Simulation summary

[B2GP-PLYP-D3(BJ)//ωB97X-D3(BJ)] CrF⁺ formation from gas-phase CrOF (e⁻ + CrOF → CrF⁺ + O + 2e⁻) (remark: not checked against measurements; spin-contaminated): minimum energy thermochemically required for the reaction at 0 K = 12.78 eV
[r2SCAN molecular dynamics] initially bare TiN(100), then modified (N replaced by O: 8.4 per nm²), recoil ejection of Ti from the surface, kick along the outward normal to the Ti atom, which has 2 Ti-N and 3 Ti-O bonds to the surface and lies 0.36 Å below the highest atom, 0.71 nm² cell at 0 K, one trajectory after a recoil of 6.922 eV: height of the Ti atom above its initial position at 111.95 fs = 3.51 Å, height of the Ti atom above its initial position at 142.83 fs = 4.02 Å
[B3LYP-D4/C-PCM with no outer waters] aqueous-phase [Bi(C₆H₅N₃)(OH)(H₂O)₆]2+, distorted dodecahedral, singlet, ligand bound by 1 ring N, protonated at ring N; ligand, in any protonation state: benzotriazole: O–H bond length for the most positively charged H = 0.972 Å, zero-point vibrational energy = 696.6 kJ/mol, bismuth coordination number (CN) = 8
[r2SCAN+rVV10] Y₂O₃(111) (bixbyite, Ia-3, fluorinated surface, 3.1 F/nm²), reaction Y* + 3 F* + Hhfac(g) → Y vacancy + YF2(hfac)(g) + HF(g) at a top Y atom (originally bonded to 3 O and 3 F), 1.94 nm² surface cell (remark: this method missed its lab check on which materials etch): net reaction energy per atom removed = 7.93 eV
[RPBE//rev-vdW-DF2] surface reaction AlCl(ads) → Al(ads) + Cl(ads) on Ru(0001) (remark: this method puts whole depositions too far uphill): Δ_rE for separately adsorbed species = 0.59 eV
[HSE06-D3//r2SCAN+rVV10] acetylacetone (enol) adsorbed on fluorinated rutile TiO2(110), with 5.2 terminal F and 5.2 bridging F per nm², coverage 0.87 per nm², intact (remark: not checked against measurements; the program warned about an electronic state; the gap nearly closes, so it's sensitive to the cell and method; depends on the slab's thickness; the surface is metastable, as it has a lower form): adsorption energy, defined as E(adsorbate/surface) − E(surface) − E(free adsorbate) = -0.58 eV
[ωB97M-V//ωB97X-D3(BJ)] gas-phase dissociative ionization e⁻ + Al(Me-amd) → Al + Me-amd⁺ (rearranged) + 2 e⁻, Me-amd: N,N'-dimethylacetamidinato (remark: not checked against measurements): minimum energy thermochemically required for the reaction at 0 K = 12.59 eV
[DD-RSH-CAM] periclase (MgO), Ar interstitial (Arᵢ) (remark: the carriers may be the host's own; a lower state may be missing; a charge may not be stable; the host's gap may be too wide; the guest may have taken a host atom's site; this method missed its lab check): (3+/2+) CTL above the VBM = 1.10 eV, (3+/2+) CTL below the CBM = 7.43 eV
[LAK + Landauer transport] Cu in fcc Al (at the Σ7 (321)[1̄11] STGB), substituted for Al, areal solute concentration 0.84 atoms/nm² (remark: the same calculation in r2SCAN missed its lab check on pure metals' clean boundaries; may not be converged): segregation-induced change in GB specific resistance = 0.009 fΩ m², AR = 0.398 fΩ m², electron reflection coefficient R (mean) = 35.3 %, specific Landauer conductance (per unit area) = 0.8867 ×10¹⁵ S/m²
[r2SCAN+rVV10] short-circuited SrIrO₃/BaTiO₃/SrIrO₃ (001) capacitor with a tetragonal P4mm film and SrO-terminated electrodes, 17 cation planes thick, ending in TiO2, cubic perovskite SrIrO3 strained to fit the film, abrupt single-domain model, planes counted from the interface that the polarization points away from (remark: not checked against measurements): out-of-plane polar displacement of cations relative to anions in cation layer 13 = 0.10 Å, out-of-plane polar displacement of cations relative to anions in cation layer 14 = 0.08 Å, out-of-plane polar displacement of cations relative to anions in cation layer 15 = 0.10 Å, out-of-plane polar displacement of cations relative to anions in cation layer 16 = 0.09 Å, out-of-plane polar displacement of cations relative to anions in cation layer 17 = 0.08 Å
[vdW-DF2] MeSO3H adsorbed on bare RuO2(110), coverage 0.85 per nm², reacted: split into CH3SO3 (on Ru) and H (on O), 1 O-H bond opened: shortest bond length between an H atom of the adsorbate and an O atom of the surface = 0.98 Å
[PBE0-D3(BJ)//ωB97X-D3(BJ)] gaseous C5F10O, name: perfluoro(3-methyl-2-butanone) (remark: not checked against measurements): vertical electron affinity = 0.90 eV, vertical photodetachment energy of the anion = 2.46 eV
[r2SCAN+rVV10] ZrO₂ in the tetragonal P42/nmc structure with Bi replacing 12.5% of the cations, charge-balanced by vacancies on 3.12% of the O sites, relaxed lattice parameters and positions (zero stress), one Zr₂₈Bi₄O₆₂ SQS, no configurational averaging: volume per cation = 34.49 Å3
[ωB97M-V/SMD//B3LYP-D4 with 12 explicit outer waters plus a DLPNO-CCSD(T) correction found without them] reaction [Ti(OH)₃(H₂O)₃]⁺(aq) ⇌ [Ti(OH)₄(H₂O)₂](aq) + H⁺(aq) (remark: the same calculation in ωB97M-V/SMD missed its lab check; the method's mean absolute error on like measurements is 1.9 log units): acid ionization constant (pK_a) at 25 °C = 8.8
[r2SCAN on r2SCAN+rVV10 geometries] clean Cu(111), surface Cu atom (bonded to 9 Cu, and to C of the adsorbate; level with the adsorbate-free surface's top heavy atom) beside intact adsorbed HCHO, areal coverage of 1.14 per square nanometer: ground-state Bader charge of Cu = 0.08 e, Bader charge on Cu in the core-hole state, including the charge of the hole = 0.54 e
[r2SCAN + Landauer transport] the fcc Cu(111) / fluorite AuAl2(110) junction, listed from the bottom up, matched at 14:3 surface cells, strained by up to 1.5%, each crystal's close-packed rows turned from the last one's by 4° (remark: this method missed its lab check on sharp joins of pure metals; an idealized interface): AR = 0.659 fΩ m², electron reflection coefficient R (mean), bottom Cu side incidence = 50.5 %, mean R for electrons entering the interface from the upper AuAl₂ = 22.3 %, specific Landauer conductance (per unit area) = 0.5532 ×10¹⁵ S/m²
[r2SCAN+rVV10] clean Mo(110), reaction [C4H9S]* + AlEt3 → Et* + [C4H9S]AlEt2 (AlEt3 = triethylaluminium) at a full inhibitor layer of butanethiol (bound by BuSH → C4H9S* + ½ H2; 5.9 per nm²), less one molecule per cell,, 1.54 nm² supercell (remark: not checked against measurements; the separated products may be too high): ΔE_r for non-interacting reactants going to non-interacting products = 1.35 eV
[PBE0-D3(BJ)/SMD//B3LYP-D4] aqueous cleavage of the Sb-O bond of Sb(OH)2-OSb(OH)2 (a cluster model of the native oxide of a III-V compound of Sb) by HF2⁻, 3 additional explicit water molecules, 1 M etchant, associative mechanism (remark: this method missed its lab check): largest free energy barrier at 25 °C measured from the reactants or any preceding minimum = 28.8 kJ/mol, per-bond log10 TST rate (rate in s⁻¹) for 1 M etchant at T = 25 °C = 7.8
[r2SCAN+rVV10//PBE0-D3(BJ)] the gas-phase reaction Al(N(CH3)2)2Br → Al(N(CH3)2)Br + N(CH3)2 (remark: not checked against measurements): molar reaction enthalpy at 298 K = 345.7 kJ/mol
[optB88-vdW//r2SCAN+rVV10] bare W(110), bis(cyclopentadienyl)dihydridomolybdenum adsorbed on a full inhibitor layer of acetylacetone (enol) (bound by Hacac → C5H7O2* + ½ H2; 2.7 per nm²), less one molecule per cell,, 1.48 nm² cell (remark: not checked against measurements): adsorption energy of the intact molecule, negative when bound = -1.89 eV
[DFT-PBEsol] Al₃Sc [Pm3̄m], Ta dopant on an Al site (TaAl) (remark: not checked against measurements): ΔE_f relative to the most stable Ta site (Al-rich limit set by E_f = 0 for a native defect) = 2.65 eV, ΔE_f relative to the most stable Ta site (Sc-rich limit set by E_f = 0 for a native defect) = 0.00 eV, ΔE_f relative to the most stable Ta site (midpoint chemical potentials) = 0.96 eV
[r2SCAN + T-matrix and Boltzmann transport] ZnInGaO₄ [R3m], W dopant on an In site (WIn), orientationally averaged, ordered configuration, 1×10²⁰ cm⁻³ defects in the +3 charge state, without scattering by free carriers (remark: this method missed its lab check on dopants that give free carriers; the defect's scattering is probably a little low; the change in the bonds probably reaches beyond the atoms calculated; the real, disordered material conducts heat much less well; probably a little high, from the phonon mesh): lattice thermal conductivity reduction at 300 K = 34 %, excess thermal resistivity at 300 K = 21 m K/kW
[ωB97M-V/SMD//B3LYP-D4] the aqueous cleavage of the Si-Si bond of SiH2(OH)-Si(SiH3)3 (a cluster model of silicon) by OH⁻, 3 further explicit waters, etchant at 1 mol/L, associative path (remark: this method missed its lab check; in ωB97M-V/SMD it lies below a neighboring minimum, so is no barrier from that side): Gibbs energy change from the separated reactants to transition state 2 (Si–Si bond scission) at 25 °C = -4.2 kJ/mol
[RPBE//rev-vdW-DF2] the reaction CH3NC* → CH3N* + C* on Al-terminated RuAl(100) (remark: not checked against measurements): Δ_rE for separately adsorbed species = 0.46 eV